Computed values

crystal & space group & case & functional & remark & result \\
\hline
α-cristobalite SiO2(101) with 4.9 NH2 per nm² & - & etch step (*O)3SiF + HF(g) + H2O(g) → (*O)2SiF2 + *OH + H2O(g) (HF breaking the Si-O back bond, with H2O as the proton's relay), 1.63 nm² cell & rev-vdW-DF2//r2SCAN+rVV10 & not checked against measurements; the surface is metastable, as it has a lower form & reaction energy (from the separated reactants to the separated products) 0.11 eV; reaction energy (from the separated reactants to the separated products, at the best site found) -0.42 eV; reaction energy (from the separated reactants to the adsorbed products, before desorption) -0.31 eV \\
interstitial hydrogen close to the interface of o-Hf0.5Zr0.5O2(100) with amorphous SiO2 & - & on the a-SiO2 side, 1.8 Å from interface 1, bonds: 1 O at charge +1, 1 Si at charge -1 & DFT-r2SCAN & one site in one model; shallow levels aren't counted & stable charge with the Fermi level at the VBM of orthorhombic Hf0.5Zr0.5O2 1 e; stable charge with the Fermi level at the CBM of orthorhombic Hf0.5Zr0.5O2 -1 e \\
niobium diboride (NbB2) & P6/mmm & La diffusion via vacancies, substitutional on the Nb site, paired with V_Nb & PBEsol on r2SCAN geometries & the same calculation in r2SCAN missed its lab check & activation energy of diffusion at a fixed vacancy concentration 6.00 eV \\
hydroxylated α-Al2O3(0001) with a bridging OH density of 15.3 nm⁻² & - & band of the antisymmetric C-H stretch of CH3 bonded to O (4 modes per cell) at the reacting site after the step O-H* + SiPh(OMe)3 → O-SiPh(OMe)2* + MeOH, lateral cell size 1.4 nm² & DFT-PBEsol & not checked against measurements; the product may have lower forms; rough, from few k-points & infrared intensity (per cell, summed over both in-plane directions) 79 km/mol \\